Formula, Symmetry, Theory, Volume-normalized absorption cross section of a small nanosphere in water (400–700 nm) [μm²/μm³], Volume-normalized absorption cross section of a small nanosphere in water (700–1350 nm) [μm²/μm³]
W2RuIr, Pmma, DFT (r2SCAN), 8.9, 4.5
PtBiSb, P213, DFT (r2SCAN), 9.3, 2.7
CuIBr, "P2_1/c, #14", r2SCAN+U+rVV10, 30, 4.5
Ba3InAlSi2, "Imm2, #44", DFT (r2SCAN), 12, 4.7
Sr2RuRh3Si4, "P-4m2, #115", DFT (r2SCAN), 17, 8.3
EuYbSi4N7, P63mc, DFT (r2SCAN), 1.1, 0.21
BiCu2Te2, "P6_3/mmc, #194", r2SCAN+rVV10, 13, 3.1
PtSi2, "Pnnm, #58", DFT (r2SCAN), 5.9, 8.2